First-principles data

amorphous Si₃N₄ surface with 4.3 NH₂ nm⁻² and 4.3 NH nm⁻², reaction [C11H19O2]* + MoCl5 → Cl* + [C11H19O2]MoCl4 at a full inhibitor layer of 2,2,6,6-tetramethyl-3,5-heptanedione (enol) (bound by Hthd + NH2* → C11H19O2* + NH3; 1.7 per nm²), less one molecule per cell,, 1.16 nm² cell / rev-vdW-DF2//r²SCAN+rVV10 (remark: not checked against measurements; a higher saddle may lie on the way; from a constrained structure, not a true saddle; its edge-sharing tetrahedra may be unusually reactive; one patch of a glass that a learned potential made; the adsorbed precursor is ionized, so this holds only at about one per cell; the reference layer relaxed to a lower form; the slab has a lower form) / activation barrier from the adsorbed state 3.41 eV
borophosphosilicate glass (BPSG) with 3 B and 2 P atoms per 14 Si atoms (Si₂₈B₆P₄O₇₅ cell), reaction P-O + H2O → P-OH + H-O of one molecule with one P-O bond, at one 1.56 Å bond picked as typical, with the attacked P bonded to 4 O, and the leaving O to 1 P and 1 Si at an angle of 151° to the bond / PBE0-D3(BJ) on r²SCAN+rVV10 geometries (remark: barely checked against measurements; the glass is a bond-switching model; other bonds change too; probably about 0.2 eV too low, to judge by coupled cluster on molecules; the highest of 2 saddles; the H passes by way of another atom; includes the molecule's move from another atom, where it may react more easily; a higher saddle may lie on the way) / activation energy relative to the molecule's lowest-energy state next to the bond 2.28 eV
hydroxylated low-quartz SiO₂(0001) with 9.7 geminal Si-OH per nm², etch step (*O)2Si(OH)2 + HF(g) + NH3(g) → (*O)SiF(OH)2 + *OH + NH3(g) (HF breaking the Si-O back bond, with NH3 as the proton's relay), 1.44 nm² cell / RPBE//r²SCAN+rVV10 (remark: r2SCAN+rVV10 missed its lab check on barriers; a lower path may exist) / activation energy from the adsorbed state 2.01 eV / ΔE_TS (relative to the separated reactants) 1.25 eV / reverse barrier from an intermediate 0.69 eV
4H-SiC(0001), with one OH on each top Si atom, etch step (*C)3Si(OH) + H2O(g) → (*C)2Si(OH)2 + *CH (H2O breaking the Si-C back bond), 0.98 nm² cell / HSE06-D3(BJ)//r²SCAN+rVV10 with a ωB97M-V cluster correction (remark: r2SCAN+rVV10 missed its lab check on barriers; a higher saddle may lie on the way; on the hexagonally stacked one of this polytype's two terraces; the saddle covers only a later part of the step) / activation energy from the adsorbed state 3.53 eV / ΔE_TS vs. isolated reactants 3.13 eV
otherwise H-covered Si(001)-2×1, with one Ge atom just under the site, reaction Cl* + H* → HCl(g) (recombinative desorption) at the two atoms of one dimer (Si-Cl and Si-H), 2.36 nm² cell / rev-vdW-DF2//r²SCAN+rVV10 (remark: r2SCAN+rVV10 missed its lab check on barriers; no saddle was found) / activation energy barrier (E_a) 2.80 eV
dimer-reconstructed Si(100)-(2×1) surface with each dimer atom capped by one Cl, etch step (*Ge)SiCl3 → *GeCl + SiCl2(g) (SiCl2 leaving; once the site has reacted with 2 Cl2; Ge in place of two of the site's Si neighbours), 1.18 nm² cell / rev-vdW-DF2//r²SCAN+rVV10 (remark: r2SCAN+rVV10 missed its lab check on barriers; includes the strain of a crowded layer) / forward activation energy 1.08 eV / backward barrier from the adsorbed product state 0.32 eV / overall energy barrier, desorption included (largest energy rise from any state to any later state) 1.08 eV
amorphous TiO₂ surface bearing 4.1 OH groups per nm², reaction O-H* + Mo(PhEt)2 → O-Mo(PhEt)(PhEt·H)* (Mo(PhEt)2 = bis(ethylbenzene)molybdenum), 1.46 nm² cell / rev-vdW-DF2//r²SCAN+rVV10 (remark: r2SCAN+rVV10 missed its lab check on barriers; a lower path may exist; a spin crossing wasn't calculated; a structure isn't fully relaxed; an electron probably moves on adsorption; its electronic state is in doubt; one patch of a glass that a learned potential made; the adsorbed molecule is an ion; the path was followed in a higher electronic state) / activation barrier from the adsorbed state 1.38 eV
hydroxylated monoclinic ZrO₂ (1̄11) surface with a bridging OH density of 4.5 nm⁻², reaction O-H* + RuCpEt(CO)2 → O-RuEt(CO)2* + CpH (RuCpEt(CO)2 = dicarbonyl(cyclopentadienyl)(ethyl)ruthenium), 1.33 nm² cell / HSE06-D3(BJ)//r²SCAN+rVV10 (remark: r2SCAN+rVV10 missed its lab check on barriers) / activation barrier from the adsorbed state 1.31 eV / saddle-point energy relative to the isolated reactants 0.26 eV
bare Pt(111), reaction Hacac → C5H7O2* + H* (by C-H scission, with further changes of bonds; Hacac = acetylacetone (enol)), 1.07 nm² cell / optB88-vdW//r²SCAN+rVV10 (remark: r2SCAN+rVV10 missed its lab check on barriers; its electronic state is in doubt) / activation barrier from the adsorbed state 0.84 eV / saddle-point energy relative to the isolated reactants -0.28 eV
otherwise H-covered Ge(110), reaction SiH2Cl2(g) → SiHCl2* + H* (dissociative adsorption) at two bonded surface atoms (bare Ge and bare Ge), 1.36 nm² cell / HSE06-D3(BJ)//r²SCAN+rVV10 with a ωB97M-V cluster correction (remark: r2SCAN+rVV10 missed its lab check on barriers) / activation energy from the adsorbed state 0.96 eV / energy of the transition state above the separated reactants 0.47 eV / reverse activation energy 2.34 eV / energetic span δE, max(E_j − E_i) with state j after state i 0.96 eV
pristine TiN(100), reaction [C4H9S]* + Mo(cht)(CO)3 → [C4H9S]Mo(cht)(CO)2* + CO (Mo(cht)(CO)3 = tricarbonyl(cycloheptatriene)molybdenum) at a full inhibitor layer of butanethiol (bound by BuSH → C4H9S* + ½ H2; 5.6 per nm²), 1.78 nm² cell / r²SCAN+rVV10 (remark: not checked against measurements; from a constrained structure, not a true saddle; its electronic state is in doubt; the reference layer relaxed to a lower form) / activation barrier from the adsorbed state 5.22 eV
amorphous Al2O3 with 7.2 F per nm², ligand transfer F* + SiCl4 → Cl* + SiFCl3, which hands Cl to a top Al atom (originally bonded to 2 O and 2 F), 1.11 nm² cell / ωB97M-V//r²SCAN+rVV10 (remark: r2SCAN+rVV10 missed its lab check on barriers; one patch of a glass that a learned potential made; the surface is metastable, as it has a lower form) / activation energy from the adsorbed state 0.69 eV / ΔE_TS (relative to the separated reactants) 0.12 eV / backward barrier from the adsorbed product state 0.80 eV / overall energy barrier, desorption included (largest energy rise from any state to any later state) 0.69 eV
amorphous HfO2 with 6.7 OH per nm², reaction C4H10N* + H* → BuNH2 at a full inhibitor layer of butylamine (bound by BuNH2 + OH* → C4H10N* + H2O; 4.2 per nm²), 1.19 nm² cell / optB88-vdW//r²SCAN+rVV10 (remark: r2SCAN+rVV10 missed its lab check on layers' densities and losses; one patch of a glass that a learned potential made) / kinetic barrier 0.70 eV / reaction energy before product desorption 0.10 eV / reaction energy with products at infinite separation 1.15 eV / desorption energy of the gaseous by-product 1.05 eV
clean W(110), reaction toluidine → C7H8N* + H* (by C-H scission; toluidine = p-toluidine), 1.13 nm² cell / RPBE//r²SCAN+rVV10 (remark: r2SCAN+rVV10 missed its lab check on barriers) / activation barrier from the adsorbed state 0.80 eV / saddle-point energy relative to the isolated reactants -0.46 eV
clean Co(0001), reaction MoOCl4 → MoCl4* + O*, 0.84 nm² cell / RPBE//r²SCAN+rVV10 (remark: r2SCAN+rVV10 missed its lab check on barriers; other bonds change too; the adsorbed molecule has a nearly broken bond; the path was followed in a higher electronic state) / activation barrier from the adsorbed state 0.54 eV